compound  symmetry  system  theory  remark  result
the reaction SiF3CH3* → CH3* + SiF3* on Si-terminated tetragonal WSi2(112)  -  -  r2SCAN+rVV10//rev-vdW-DF2  not checked against measurements  reaction energy (each species adsorbed separately) -1.05 eV
the gas-phase ion-pair formation e⁻ + Al(C5Me5) → Al⁺ + C5Me5⁻ + e⁻  -  -  ωB97M-V//ωB97X-D3(BJ)  not checked against measurements  thermochemical threshold energy at 0 K 8.29 eV
bixbyite In2O3  Ia-3  Fe on In's site, S6-symmetric In site, charge +2, 3 unpaired electrons  HSE  -  on-site force constant of Fe (softest direction) 16.9 eV/Å²; on-site force constant of Fe (intermediate direction) 21.2 eV/Å²; on-site force constant of Fe (stiffest direction) 21.2 eV/Å²
diamond cubic Si  Fd-3m  interstitial Zn, charge +1, spin 1/2, about Td symmetry  HSE  probably depends on the cell's size  net spin on all the Si atoms 0.80 electrons; net spin on all the Zn atoms 0.20 electrons